DFT results

| crystal | space group | theory | remark | magnetic moment per atom [μ_B/atom] |
|---|---|---|---|---|
| C2 Ta1 Ti2 | C2/c | DFT (r2SCAN) | - | 0.00 |
| tI32-BaGe3 | - | r2SCAN+rVV10 | - | 0.00 |
| Sb4 Sr3 | Fdd2 | r2SCAN+rVV10 | - | 0.00 |
| Ag3 Bi1 Se3 | R3c | DFT (r2SCAN) | - | 0.00 |
| Ba8ZrW16O51(TeO3)7 | Cm | DFT (r2SCAN) | - | 0.00 |
| Mg2 Zr1 | I4/mmm | DFT (r2SCAN) | - | 0.00 |
| C2 Cd1 Zr3 | P63/mmc | DFT (r2SCAN) | - | 0.00 |
| Al15 Ir24 La8 Si1 | Cmm2 | DFT (PBEsol) | - | 0.00 |
| Gd1 O9 V3 | C2/c | r2SCAN+rVV10 | the magnetic order is undecided | 0.54 |
| P2 Sn2 Sr1 | R-3m | DFT (r2SCAN) | - | 0.00 |
| Nb1 O48 Sr16 Ta7 Y8 | I4/m | DFT (r2SCAN) | - | 0.00 |
| orthorhombic strontium stannate | Pnma | DFT (PBEsol) | - | 0.00 |
| Hf15 Pd1 Si16 | Cm | DFT (r2SCAN) | - | 0.00 |
| Bi2 Sr1 | C2/m | r2SCAN+rVV10 | - | 0.00 |
| Ni1 S3 Sb1 | C2/m | r2SCAN+rVV10 | - | 0.00 |
| Pt3 Sm1 Zn2 | P6/mmm | DFT (r2SCAN) | 4f moments left out | 0.00 |